With rev-vdW-DF2//r2SCAN+rVV10, we obtain for the reaction GeH4(g) → GeH3* + H* (dissociative adsorption; GeH3 goes to the C atom and H to the Si atom) at two bonded surface atoms (bare Si and bare C) on otherwise H-covered 4H-SiC(11-20) (1.07 nm² cell) (remark: r2SCAN+rVV10 missed its lab check on barriers) an activation energy E_a measured from the adsorbed state of 0.27 eV, a relative energy of the TS (separated reactants = 0) of -0.10 eV, an energy barrier in the reverse direction of 2.26 eV and an overall ΔE‡ (greatest rise from any state to any that follows it) of 0.27 eV. Calculations on substitutional Ba in diamond (carbon) (-2 charge state, excluding phonon scattering by free carriers) with PBEsol (partly with r2SCAN force constants) + T-matrix and Boltzmann transport (remark: the same calculation in r2SCAN missed its lab check on dopants that give free carriers; from a small supercell, whose images affect the defect strongly) yield a lattice thermal conductivity at 300 K for a defect concentration of 1 × 10¹⁷ cm⁻³ of 2280 W/m-K, a phonon thermal conductivity at 300 K and a defect density of 1 × 10¹⁸ cm⁻³ of 2110 W/m-K, a 300 K lattice thermal conductivity at a defect density of 1E19 cm-3 of 1340 W/m-K and a κ_ph (T = 300 K, N_def = 1 × 10²⁰ cm⁻³) of 381 W/m-K. With r2SCAN ΔSCF on HSE06 geometries, we obtain for an O atom (bonded to 2 Zn at 1.97 to 2.05 Å and 2 In at 2.15 to 2.30 Å; 2.7 Å from the defect's centre; 6.9 Å into the amorphous InGaZnO4 from the interface) at an O vacancy with added F (charge +1; 6.0 Å into the amorphous InGaZnO4 from the interface) in a stack of amorphous Al2O3/amorphous InGaZnO4 heterostructure (remark: atoms' shifts narrowly missed their lab check; one small model of the interface; includes a wider rearrangement of the stack) an E_B(O 1s, with defect) − E_B(O 1s, same atom without defect) of 0.47 eV. Calculations on an O atom (bonded to 1 In, 1 Ga and 1 Zn; 2.78 Å from the defect) at interstitial H (charge -1; as H on metal; nearest metals Ga at 1.6 Å, Zn at 2.4 Å, Ga at 2.8 Å, Zn at 2.9 Å and Ga at 3.0 Å) in In-Ga-Zn oxide (amorphous, 1:4:1 metal atomic ratio) with HSE06 on r2SCAN geometries (remark: such values missed their lab check; a learned potential made the glass; usually not the lowest form at this charge) yield a ¹⁷O quadrupole coupling constant (C_Q) of 5.45 MHz. With PBEsol ΔSCF on r2SCAN geometries, we obtain for a Na-on-Ca substitution complexed with interstitial F in α-calcium fluoride (charge 0, atom: Na with 8 F at 2.18 to 2.81 Å, part of the defect) (remark: such values missed their lab check, which had only other elements) a Na 1s XPS chemical shift vs. Na on the Ca site (q = -1) of 0.39 eV. Calculations on Ru on In's site in InAl3P4 (P-43m) (an ordered alloy) with DFT-HSE06 (remark: less sure for a partly filled d or f shell; a charge may not be stable; the host's gap may be too narrow) yield a (-/2-) double acceptor level above the valence band of 2.17 eV and a (-/2-) double acceptor level below the conduction band of 0.23 eV. With DFT-HSE06, we obtain for an oxygen divacancy in zircon (ZrSiO4) (charge -1, spin 1/2, about C2 symmetry, nucleus: O with 1 Si at 1.64 Å and 2 Zr at 2.12 to 2.23 Å, 2.23 Å from the atom with the most spin, mean of 2 alike) (remark: this charge is never the stable one) a ¹⁷O isotropic hyperfine coupling constant of 0.19 MHz, a ¹⁷O dipolar hyperfine coupling T (A∥ = a_iso + 2T) of -1.63 MHz, a ¹⁷O nuclear quadrupole coupling e²Qq/h of -3.31 MHz, an electric field gradient asymmetry parameter of 0.69, a spin-up minus spin-down electron count in the atom's Voronoi cell of 0.026 electrons and a l = 1 component of the spin population in the atom's PAW sphere of 0.003 electrons. With optB88-vdW//rev-vdW-DF2, we obtain for the reaction of adsorbed Ti(CH3)Cl3 with adsorbed SiCl3 to adsorbed Ti(CH3)Cl2 and adsorbed SiCl4 on Si/Ti-terminated C54-TiSi2(131) (axes a < b < c) (remark: the same calculation in rev-vdW-DF2 missed its lab check; the saddle has no imaginary mode on a rigid slab) an energy barrier measured from the isolated adsorbed reactants of 1.55 eV. With TASK on r2SCAN geometries, we obtain for orthorhombic MgZnO2 (Pmc2₁) doped with Nb at 3.12% of the Zn sites, i.e. 6.6×10²⁰ Nb per cm³ (ordered-alloy model without spin-orbit coupling, periodic arrangement of neutral dopant atoms, undoped bulk r2SCAN cell dimensions) (remark: not checked against measurements) an electron Fermi energy (E_F − E_c) from the unperturbed host band structure at the same carrier concentration of 0.687 eV and a N(E_F) of the undoped host with rigid bands filled to the same electron concentration of 1.6e+21 per eV per cm³. Calculations on a free-standing 0.74 nm thick (10-11) film of vanadium disilicide (VSi2) (P6222) (16 atomic layers, symmetric Si termination, as-cut d_12 = 0.60 Å to the subsurface Si layer, T = 300 K, I ∥ [1-210], atomic-sphere projection) with DFT-r2SCAN (remark: magnetic here, unlike the bulk, perhaps spuriously; functionals differ widely on its moments) yield a relative contribution of atomic layer 13 from the top (vanadium and silicon) to the ballistic conductance of 13.3 %, a ballistic conductance projected onto layer 14 from the top (Si), normalised to the total of 2.0 %, a ballistic conductance projected onto layer 15 from the top (Si), normalised to the total of 2.3 % and a ballistic conductance projected onto layer 16 from the top (Si), normalised to the total of 1.5 %. Calculations on an In atom (bonded to 6 O; 3.47 Å from the defect) at interstitial H (charge -1; as a hydroxyl; nearest metals Zn at 2.5 Å, In at 2.6 Å, In at 2.6 Å, Ga at 2.6 Å and In at 2.9 Å) in In-Ga-Zn oxide (amorphous, 3:1:1 metal atomic ratio) with LAK on r2SCAN geometries (remark: such values missed their lab check, which had only other elements; a learned potential made the glass; metals trap two of the electrons, and in HSE06 such forms are almost never as stable as charge +1; includes a lasting rearrangement of the glass) yield a ¹¹⁵In nuclear quadrupole coupling constant (C_Q) of 221 MHz. With DFT-r2SCAN, we obtain for GaAlAs2 (P-4m2) doped with silicon to 6.8×10²⁰ cm⁻³ (3.12% of the arsenic sites) (ordered-alloy model without spin-orbit coupling, periodic arrangement of neutral dopant atoms, undoped bulk r2SCAN cell dimensions) (remark: the same calculation in HSE06 missed its lab check) an optical mass for E ∥ c in the rigid-band model of the undoped crystal at matched hole density of 0.482 m0 and a m*_opt ⊥ c (rigid-band model of the undoped host at the same hole density) of 0.485 m0. With binary-encounter-Bethe (BEB) theory on G0W0 levels//ωB97X-D3(BJ), we obtain for gaseous AsF4 (name: arsenic tetrafluoride) (remark: not checked against measurements) a total ionisation cross section σ_ion for 12 eV electrons of 0.00696 Å², a total ionisation cross section σ_ion for 15 eV electrons of 0.0934 Å², a total ionisation cross section σ_ion for 20 eV electrons of 0.968 Å², a total ionisation cross section σ_ion for 30 eV electrons of 3.28 Å², a total ionisation cross section σ_ion for 50 eV electrons of 5.86 Å² and a total ionisation cross section σ_ion for 70 eV electrons of 6.97 Å². Calculations on an In atom (bonded to 6 O; 2.77 Å from the defect) at interstitial H (charge +1; as a hydroxyl; nearest metals In at 2.5 Å, In at 2.6 Å, In at 2.8 Å, Ga at 2.8 Å and In at 3.1 Å) in amorphous In-Ga oxide (In:Ga = 2:1) with HSE06 on r2SCAN geometries (remark: such values missed their lab check, which had only other elements; a learned potential made the glass) yield a ¹¹⁵In nuclear quadrupole coupling constant (C_Q) of 37 MHz. Calculations on cyclo[CCHCHCHCH] adsorbed on Ni-terminated δ-Ni2Si(100) (axes b < a < c) precovered with 15.3 Si per nm² (slab cell with a surface area of 1.05 nm²) with r2SCAN+rVV10//rev-vdW-DF2 (remark: the same calculation in rev-vdW-DF2 missed its lab check on clean surfaces) yield a formation energy w.r.t. CH4(g) + H2(g) of 6.32 eV and a coverage-induced change in adsorption energy from the clean surface (positive if weaker) of 0.36 eV. With ωB97M-V//r2SCAN+rVV10, we obtain for acetylacetone (enol) adsorbed on GaN(0001), with H on three in four of the top Ga atoms (coverage 0.95 × 10¹⁴ cm⁻², molecular state) (remark: not checked against measurements; the slab has an unscreened polarization field; at best metastable, as a reacted form is lower in r2SCAN+rVV10; a bond of the surface opens) an adsorption energy E_ads (negative = exothermic) of -1.92 eV. Calculations on a Ga atom (bonded to 5 O; 3.94 Å from the defect) at an O vacancy holding two H (charge +2; as one H on metal and a hydroxyl; the missing O was bonded to 2 Ga and 2 Zn; nearest metals Ga at 1.7 Å, Ga at 2.3 Å, Zn at 2.4 Å, Zn at 2.5 Å and Ga at 3.5 Å) in amorphous Ga-Zn mixed oxide with a molar Ga-to-Zn ratio of 2:1 with LAK on r2SCAN geometries (remark: such values missed their lab check; a learned potential made the glass) yield a C_Q(⁷¹Ga) of -19.7 MHz. With DFT-r2SCAN, we obtain for diffusion of the interstitial H along the coincidence interface of Si-terminated CoSi2(111) with N-terminated wurtzite AlN(000-1) (matched at 9:13 surface cells, rotated by 13.9°, AlN strained by 0.7% and 0.7%) (remark: this method missed its lab check; an idealized interface) an energy change on moving the defect from bulk CoSi2 to the boundary (negative if energetically favourable) of -1.02 eV. With HSE06 ΔSCF, we obtain for an O atom (bonded to 1 H at 0.96 Å and 2 In at 2.10 to 2.19 Å; bonded to the added H; 4.0 Å into the amorphous InGaZnO4 from the interface) at an O vacancy with added 2 H (charge +4; 6.0 Å into the amorphous InGaZnO4 from the interface) in a stack of amorphous SiO2/amorphous InGaZnO4 heterostructure (remark: atoms' shifts narrowly missed their lab check; one small model of the interface; includes a wider rearrangement of the stack; an unsure alignment; the passivant doesn't stay bonded at the defect) a ΔE_B(O 1s) referenced to the average line position inside the a-InGaZnO4 layer without the defect of 2.11 eV. Calculations on an O atom (in C8H19HfN2O2; bonded to C and Hf; one of 2 alike) of the adsorbed product of the step O-Hf(NEtMe)3* + AcOH → O-Hf(NEtMe)2(OAc)* + HNEtMe (earlier: Hf(NEtMe)4 binds at O-H and loses NEtMe as HNEtMe) on α-cristobalite SiO2(101) with 4.9 single silanols per nm² (coverage 0.61 per nm²) with r2SCAN ΔSCF on r2SCAN+rVV10 geometries (remark: not checked against measurements; the product may have lower forms) yield an O 1s binding energy shift relative to O bonded to C in gas-phase AcOH of -0.54 eV, an O 1s CLS in the initial-state approximation, relative to O bonded to C in isolated AcOH molecules of 0.81 eV and an O 1s BE shift due to final-state effects, referenced to O bound to C in AcOH vapor of -1.35 eV. With DFT-HSE06, we obtain for Si on the Hf site complexed with a Ti-on-Hf substitution in hafnon (hafnium orthosilicate) (charge -1, spin 1/2, about Cs symmetry, nucleus: O with 1 Si at 1.63 Å, 1 Ti at 2.11 Å and 1 Hf at 2.23 Å, 2.11 Å from the atom with the most spin, mean of 2 alike) a l = 1 component of the spin population in the atom's PAW sphere of -0.005 electrons. Calculations on the band of the antisymmetric W-F stretch of F bonded to Mo and W (the lower in wavenumber of 2 such; one mode per cell) at the reacting site before the step WF4* → WF3* + F* (earlier: WF6 dissociates at its bond to F, then the fragment gives F to the face) on clean Mo(110) (1.1 nm² per periodic cell) with rev-vdW-DF2 (remark: such values missed their lab check in r2SCAN+rVV10) yield a harmonic wavenumber of 475 cm^-1. Calculations on 5-atom Ta cluster on the Pt(111) surface (unreacted with the surface) with DFT-PBEsol (remark: the same calculation in r2SCAN+rVV10 missed its lab check; rests on an intact structure that is metastable against reacting with the surface) yield a heaped or upright minus flat-lying energy difference of 0.78 eV. Calculations on Si2H6* + Br* → SiH3SiH2* + HBr* on TaSi2(10-12) (Si termination, precovered with 7.9 Br per nm²) (slab cell with a surface area of 1.53 nm²) with optB88-vdW//rev-vdW-DF2 (remark: the same calculation in rev-vdW-DF2 missed its lab check on clean surfaces' barriers; the surface itself rearranges; it may split as it lands; the layer rearranges into a higher form than its reference, and a lower one may exist; an adsorbed state may be short-lived; the layer has a lower arrangement that the search missed; the barrier may be too high, as the path starts above the reactants' lowest state; may include a further rebuilding of the surface) yield an energy barrier measured from the isolated adsorbed reactants of 1.82 eV. Calculations on a Sc-on-Ce substitution in ceria (cerium dioxide) (Fm-3m) (net spin moment: 2 μB for charge +1, 1 μB for charge 0) with DFT-HSE06 (remark: the same atoms are lower as another defect; such energies were too low in their lab check) yield a vertical optical emission energy, conduction band to defect, charge +1 before capture of 1.48 eV and an optical ionization energy (vertical) for hole detrapping from charge +1 of 2.15 eV. With ωB97M-V/SMD//B3LYP-D4, we obtain for Si-O bond breaking by H2PO4⁻ in the water-solvated Si(CH3)2(OH)-OSi(OH)3 cluster model of a low-permittivity organosilicate (3 additional explicit H₂O, etchant at 1 mol L⁻¹, associative reaction path) (remark: this method missed its lab check) a reactant complex (RC) electronic energy relative to infinitely separated reactants of -75.1 kJ mol⁻¹, an electronic energy of the first transition state (Si–O bond formation with hydrogen transfer) with respect to the isolated reactants of 16.6 kJ mol⁻¹, a relative electronic energy of the first intermediate (adduct, separated reactants = 0) of 12.4 kJ mol⁻¹, a ΔE(TS2, H transfer) relative to separated reactants of 30.0 kJ mol⁻¹, an electronic energy of the addition intermediate Int2 relative to the separated-reactant asymptote of -2.1 kJ mol⁻¹ and a relative electronic energy of TS3 (Si-O bond breaking with 2 H transfers) vs. separated reactants of 27.3 kJ mol⁻¹. Calculations on vacancy-assisted Be migration in osmium (Os) (P63/mmc) (Os-site substitutional–vacancy pair, vacancy also on the Os site) with RPBE on r2SCAN geometries (remark: not checked against measurements) yield a migration energy for three-dimensional diffusion of 2.27 eV, a highest saddle-point energy for solute jumps, relative to the most stable solute–vacancy pair of 0.49 eV and an E_b(solute–vacancy), with E_b > 0 for attraction of 0.25 eV. With HSE06 on r2SCAN geometries, we obtain for an O atom (bonded to 4 Zn; 3.17 Å from the defect) at interstitial H (charge -1; as a hydroxyl; nearest metals Zn at 2.2 Å, Zn at 2.4 Å, Ga at 2.4 Å, Zn at 2.7 Å and Zn at 2.8 Å) in In-Ga-Zn oxide (amorphous, 1:3:6 metal atomic ratio) (remark: such values missed their lab check; a learned potential made the glass; metals trap two of the electrons, and in HSE06 such forms are almost never as stable as charge +1; includes a lasting rearrangement of the glass) a ¹⁷O quadrupole coupling constant (C_Q) of -1.92 MHz. With DD-r2SCAN, we obtain for an Os-on-Cd substitution in zinc-blende cadmium telluride (F-43m) (net spin moment: 1 μB for charge +1, 2 μB for charge 0) (remark: the spin is unsure) a configuration coordinate displacement ΔQ for the +1/0 transition of 8.29 amu^½ Å and a largest shift in atomic position between the relaxed +1 and 0 charge states of 0.23 Å. Calculations on ZrO2 with the monoclinic P21/c structure and 6.25% cationic substitution by Sn (0% biaxial strain relative to the polar phase's (111) plane, lowest-energy orientation for this phase, one Zr30Sn2O64 SQS cell) with r2SCAN+rVV10 (remark: not checked against measurements; the monoclinic phase is strongly distorted) yield a ⟨ε^S⟩, static relative permittivity of 26.2, an ε_zz(0) at fixed strain, z along the film normal, long axis ≈55° and twofold axis ≈55° from z, z within its acute angle of 22.4, a one third of the trace of the optical dielectric tensor of 4.83, a lowest principal static dielectric constant at constant strain of 16.6, a middle principal static relative permittivity at fixed strain of 24.3 and a maximum principal value of the clamped static dielectric tensor (constant strain) of 37.6. With r2SCAN molecular dynamics, we obtain for a recoiling Al atom in Al2O3 (corundum structure, bonded to 6 O, 190-atom cell at 0 K, kicked along [0.22 -0.47 0.25 1], 41° from pointing at a bonded neighbour, on a line that passes 0.7 Å from the Al atom 2.6 Å ahead, one trajectory after a recoil of 39.1 eV) (remark: an atom ends near the limit at which its site counts as vacant) a number of aluminum vacancies remaining of 1 and a number of oxygen vacancies remaining of 0.00. With binary-encounter-Bethe (BEB) theory on G0W0 levels//ωB97X-D3(BJ), we obtain for gaseous InMe2Ph (name: dimethyl(phenyl)indium) (remark: this method missed its lab check) a peak total electron-impact ionisation cross-section of 25.7 Å².